First-principles data

* Sc3HfZr2Ni6 [C2/m], -1% biaxial strain in the (001) plane: PET-MAD-S 1.6 (machine-learned potential) volume 16 Å³ per atom